{"formula": "Ti2AuB2", "sg": "Cmmm, No. 65", "xc": "DFT-r2SCAN", "mean atoms-in-molecules (AIM) charge on Ti [e]": 1.49, "mean atoms-in-molecules (AIM) charge on Au [e]": -1.15, "mean atoms-in-molecules (AIM) charge on B [e]": -0.92}
{"formula": "FeAl5", "sg": "I4/mcm, No. 140", "xc": "DFT-r2SCAN", "net spin moment [Bohr magnetons per atom]": 0.00}
{"formula": "Ba2VO2F5", "sg": "P-1, No. 2", "xc": "DFT-HSE06", "calculated band gap [eV]": 5.11}
{"formula": "TiIn", "sg": "Pnma, No. 62", "xc": "DFT-r2SCAN", "main component Vzz of the EFG tensor at Ti [×10²¹ V/m²]": -1.03, "η of the EFG at Ti": 0.97, "absolute value of the nuclear quadrupole coupling constant of titanium [MHz]": 6.16, "max. NQR freq. (Ti) [MHz]": 1.18, "main component Vzz of the EFG tensor at In [×10²¹ V/m²]": 9.43, "η of the EFG at In": 0.68}
{"formula": "Ru2NbSn", "sg": "I4/mmm", "xc": "DFT-r2SCAN", "Ru 4d partial density of states at the Fermi level per eV per Ru atom": 0.47, "Nb 4d partial density of states at the Fermi level per eV per Nb atom": 0.50, "Sn 5s partial density of states at the Fermi level per eV per Sn atom": 0.023, "Sn 5p partial density of states at the Fermi level per eV per Sn atom": 0.13}
{"formula": "Ti3Pd4Sn2", "sg": "P-3m1", "xc": "DFT-r2SCAN", "density [g cm⁻³]": 8.96}
{"formula": "Eu2PdAuIn4", "sg": "Amm2", "xc": "DFT-r2SCAN", "magnetization [T]": 0.87, "spin polarization at EF [%]": 38}
{"formula": "Mg9AgIn2", "sg": "P4/mmm, No. 123", "xc": "DFT-r2SCAN", "D(EF) [per eV per atom]": 0.39}
{"formula": "Au5Al", "sg": "Cmmm, No. 65", "xc": "DFT-r2SCAN", "density of states at the Fermi level with spin-orbit coupling [per eV per atom]": 0.29}
{"formula": "YPtAg2", "sg": "I4/mmm, No. 139", "xc": "DFT-r2SCAN", "bare conduction-electron plasma energy Ep [eV]": 4.80, "unscreened plasma energy (minimum over polarisation directions) [eV]": 4.43, "lowest volume plasmon energy Ep [eV]": 9.34, "solar-weighted absorptance of an optically thick sample [%]": 49, "light transmittance τv of a 10 nm layer [%]": 25, "spectral extent of optical hyperbolicity [eV]": 0.00}
{"formula": "BaAcF5", "sg": "C2/c, No. 15", "xc": "DFT-HSE06", "calculated min. direct gap [eV]": 8.71, "calculated E_gap with SO coupling [eV]": 8.53, "calculated direct band gap with SOC [eV]": 8.53}
{"formula": "Hf6FeIn2", "sg": "P-62m, No. 189", "xc": "DFT-r2SCAN", "density of states at the Fermi level with spin-orbit coupling [per eV per atom]": 0.85}
{"formula": "Lu3HgN", "sg": "Pm-3m, No. 221", "xc": "DFT-r2SCAN", "solar-weighted absorptance of an optically thick sample [%]": 55, "light transmittance τv of a 10 nm layer [%]": 21, "average imaginary part of the interband relative permittivity (800–2500 nm)": 14}
{"formula": "C8H16Cu4I4S4", "sg": "P4/n", "xc": "r2SCAN+rVV10", "enthalpy of formation [eV/atom]": -0.16}
{"formula": "Pd4SnAs", "sg": "Pnma, No. 62", "xc": "DFT-r2SCAN", "number of 4s electrons per arsenic atom in filled states": 1.7, "normalized first moment of the occupied As 4s projected density of states about EF [eV]": -12.02, "number of 4p electrons per arsenic atom in filled states": 3.4, "normalized first moment of the occupied As 4p projected density of states about EF [eV]": -4.98}
{"formula": "Ta14NbIr", "sg": "Cmmm", "xc": "DFT-r2SCAN", "calculated band gap [eV]": 0.00}
{"formula": "Sc3NiSi2", "sg": "Pnma, No. 62", "xc": "DFT-r2SCAN", "volume-normalized absorption cross section of a small nanosphere in water (400–700 nm) [μm²/μm³]": 19, "volume-normalized absorption cross section of a small nanosphere in water (700–1350 nm) [μm²/μm³]": 5.3}
{"formula": "C12H12Br2CdN2", "sg": "C2/c", "xc": "r2SCAN+rVV10", "main component Vzz of the EFG tensor at Br [×10²¹ V/m²]": -14.5, "η of the EFG at Br": 0.66, "absolute value of the nuclear quadrupole coupling constant of bromine [MHz]": 108, "max. NQR freq. (Br) [MHz]": 57.8}
{"formula": "ScNiPdGa", "sg": "F-43m, No. 216", "xc": "DFT-r2SCAN", "reflectivity at 450 nm [%]": 40, "reflectivity at 550 nm [%]": 43, "reflectivity at 633 nm [%]": 51, "reflectivity at 650 nm [%]": 53}
{"formula": "LiAgCl4", "sg": "C2/c, No. 15", "xc": "r2SCAN+rVV10 shifted to the HSE06 gap", "static index of refraction (electronic only)": 2.38, "high-frequency relative permittivity": 5.65, "refractive index at 589 nm": 3.38, "Δn(λ → ∞)": 0.421, "optical birefringence at 589 nm": 0.886, "threshold energy for direct absorption of 1 per micrometer [eV]": 1.83}
{"formula": "Hf2PS2", "sg": "R-3m", "xc": "r2SCAN+rVV10", "plasma energy [eV]": 3.89, "r.m.s. Fermi speed [×10⁵ m/s]": 6.71, "ρλ [×10⁻¹⁶ Ω m²]": 22.3, "minimum plasma frequency [eV]": 1.08, "ωp,max [eV]": 4.70, "resistivity scaling figure of merit ρλ for the best axis [×10⁻¹⁶ Ω m²]": 15.3}
{"formula": "Cr3Si-type V3Ni", "xc": "DFT-r2SCAN", "absolute value of the nuclear quadrupole coupling constant of nickel [MHz]": 0.680, "max. NQR freq. (Ni) [MHz]": 0.377}
{"formula": "Na3ScTi2Se6", "sg": "C2/m", "xc": "DFT-HSE06", "calculated band gap [eV]": 1.80}
{"formula": "MgCuSi2P4", "sg": "I-4, No. 82", "xc": "DFT-r2SCAN", "mean atoms-in-molecules (AIM) charge on Mg [e]": 1.61, "mean atoms-in-molecules (AIM) charge on Cu [e]": 0.35, "mean atoms-in-molecules (AIM) charge on Si [e]": 2.07, "mean atoms-in-molecules (AIM) charge on P [e]": -1.52}